a-SiO2 (4.1 OH/nm²), reaction O-H* + AlMe2(OiPr) → O-AlMe(OiPr)* + CH4 (AlMe2(OiPr) = isopropoxodimethylaluminium) at a full inhibitor layer of acetic acid (bound by AcOH + OH* → C2H3O2* + H2O; 3.4 per nm²), less one molecule per cell,, 1.45 nm² cell
functional: ωB97M-V//r2SCAN+rVV10
remark: not checked against measurements; one patch of a glass that a learned potential made; the slab has a lower form
apparent barrier (transition state vs. separated reactants): -0.47 eV
ETS − EIS, with the adsorbed state as initial state (IS): 0.96 eV
transition-state destabilization by the inhibitor (positive if raised), inhibited minus uninhibited surface at their respective best sites: 0.47 eV
ΔEr for forming the adsorbed products from the non-interacting reactants: -2.34 eV
energy of the separated products relative to the separated reactants: -2.64 eV

bare (0001) face of ruthenium, reaction [C4H9S]* + HfCp2Cl2 → Cl* + [C4H9S]Hf(C5H5)2Cl (HfCp2Cl2 = dichlorobis(cyclopentadienyl)hafnium) at a full inhibitor layer of butanethiol (bound by BuSH → C4H9S* + ½ H2; 5.7 per nm²), less one molecule per cell,, 1.57 nm² cell
functional: r2SCAN+rVV10
remark: not checked against measurements; a higher saddle may lie on the way; from a constrained structure, not a true saddle
apparent barrier (transition state vs. separated reactants): 2.59 eV
ETS − EIS, with the adsorbed state as initial state (IS): 3.19 eV